At the LAK on r2SCAN geometries level, an O atom (bonded to 3 In and 1 Zn; 3.47 Å from the defect) at an O vacancy with one H 3.2 Å away (charge -1; as H on metal; the missing O was bonded to 1 In, 1 Ga and 2 Zn; the metals nearest to the vacant site are Ga at 1.5 Å, In at 1.9 Å, Zn at 2.2 Å, In at 3.0 Å and In at 3.6 Å) in amorphous indium gallium zinc oxide with an atomic ratio of In:Ga:Zn = 2:1:2 (remark: such values missed their lab check; a learned potential made the glass; metals trap two of the electrons, and in HSE06 such forms are almost never as stable as charge +1) shows a quadrupole coupling C_Q of ¹⁷O of -1.91 MHz. According to r2SCAN ΔSCF on r2SCAN+rVV10 geometries, a surface O atom (bonded to H and 3 Al; donating an H bond to O; 1.4 Å below the adsorbate-free surface's top heavy atom) beside reacted acetylacetone (enol) (split into C5H7O2 (on Al) and H (on O)) on hydroxylated α-Al2O3(1-102) (4.1 terminal OH/nm², 4.1 bridging OH/nm²) (adsorption density 0.82 nm⁻²) (remark: other products may be lower) has a core-level O 1s binding energy (from the vacuum level of the adsorbate-free surface, calibrated to one measured line) of 537.15 eV, a core-level O 1s binding-energy shift (relative to the substrate's own line) of 1.33 eV, an initial-state part of the O 1s shift (relative to the substrate's own line) of 0.90 eV and a final-state (screening) part of the O 1s shift (relative to the substrate's own line) of 0.43 eV. According to r2SCAN, polar orthorhombic (Pca21) HfO2 with La on 6.25% of the cation sites and compensating vacancies on 1.56% of the O sites ((001) film at -3% biaxial strain, one quasi-random Hf30La2O63 cell, uniform polarization reversal with the polar and spacer layers swapping roles) (remark: the same calculation in r2SCAN+rVV10 missed its lab check; real films switch at far lower fields) has an intrinsic coercive field from the path's steepest slope (forward) of 14.7 MV/cm and an intrinsic coercive field from the path's steepest slope (backward) of 7.5 MV/cm. At the r2SCAN+rVV10 level, the reaction Hf-O + H2 → Hf-H + H-O of one molecule with one Hf-O bond in a-HfAl2O5 (one scissile bond of 1.93 Å selected for a low-lying transition state, with 7 O around the target Hf and 2 Hf around the leaving O, whose other bond is at 150° to it) (remark: a learned potential made the glass) shows a zero-point correction to the energy of the molecule beside the bond before it reacts (relative to the free gas and the empty glass) of 0.18 eV. According to binary-encounter-Bethe (BEB) theory on Hartree-Fock orbitals with an ωB97M-V threshold, gaseous ZnH(OH) (name: hydrido(hydroxo)zinc) (remark: not checked against measurements) has a total electron-impact ionization cross section at 12 eV of 0.0694 Å². At the HSE06 level, Sc on Hf's site next to Ta on Hf's site in HfZrO4 (Pc) (polar orthorhombic phase, Hf and Zr in alternate (001) planes, charge +1, spin 1/2, about C1 symmetry, nucleus: O with 2 Zr at 2.04 to 2.15 Å and 1 Hf at 2.15 Å, 2.76 Å from the atom with the most spin) shows an isotropic ¹⁷O hyperfine coupling a of -5.16 MHz, an axial ¹⁷O hyperfine coupling b (A∥ = a + 2b) of -4.48 MHz, a quadrupole coupling eQVzz/h of ¹⁷O of 2.18 MHz, a field-gradient asymmetry η of 0.72, a net spin on the atom (in its Voronoi cell) of 0.023 electrons and a net s spin on the atom (in its PAW sphere) of 0.001 electrons. At the r2SCAN with HSE06 band edges level, interstitial Ar in InAl3As4 (P-43m) (an ordered alloy) (remark: the carriers may be the host's own; a lower state may be missing; such peaks were too low in GaN) shows an emission peak if radiative (electron capture at charge +2) of 0.80 eV. According to HSE06 on r2SCAN geometries, an O atom (bonded to 1 In, 1 Ga and 2 Zn; 3.15 Å from the defect) at an O vacancy holding two H (charge 0; as two H on metals; the missing O was bonded to 3 In and 1 Zn; nearest metals In at 2.0 Å, In at 2.1 Å, Zn at 2.5 Å, In at 2.6 Å and Zn at 3.2 Å) in amorphous indium gallium zinc oxide with an atomic ratio of In:Ga:Zn = 2:1:3 (remark: such values missed their lab check; a learned potential made the glass; the sign means little, as η is near 1) has a quadrupole coupling C_Q of ¹⁷O of -1.82 MHz.